DFT results

Q: What does rev-vdW-DF2 give for the reaction CoCp(CO)2* → CoCp(CO)* + CO* on Si-terminated CoSi2(111)?
A: The Co-C bond length in the transition state (breaking bond) is 2.07 Å, the abs(ν_imag) at the TS, rigid slab is 94 1/cm, the net atomic Bader charges summed over the adsorbate in the transition state is -1.10 e and the ZPE difference between transition state and initial state is -0.09 eV.

Task: estimate the rev-vdW-DF2 result for the reaction CoCp(CO)2* → CoCp(CO)* + CO* on Co/Si-terminated CoSi(100).
Answer: Co-C bond length in the transition state (breaking bond) 2.40 Å, abs(ν_imag) at the TS, rigid slab 59 1/cm, net atomic Bader charges summed over the adsorbate in the transition state -0.46 e and ZPE difference between transition state and initial state -0.07 eV

Q: What does rev-vdW-DF2 give for the Co(CO)3(NO)* fragmentation step giving Co(CO)2(NO)* + CO* on a CoAl(110) slab with an Al/Co mixed termination?
A: The Co-C bond length in the transition state (breaking bond) is 1.95 Å, the abs(ν_imag) at the TS, rigid slab is 55 1/cm, the net atomic Bader charges summed over the adsorbate in the transition state is -1.54 e and the ZPE difference between transition state and initial state is 0.03 eV.

Q: What does rev-vdW-DF2 give for the Co(CH2CHCH)(CO)3* fragmentation step giving Co(CO)3* + CH2CHCH* on an Co(0001) slab (remark: the saddle is mainly another motion than the bond's breaking)?
A: The Co-C bond length in the transition state (breaking bond) is 3.43 Å, the abs(ν_imag) at the TS, rigid slab is 69 1/cm, the net atomic Bader charges summed over the adsorbate in the transition state is -1.41 e and the ZPE difference between transition state and initial state is 0.00 eV.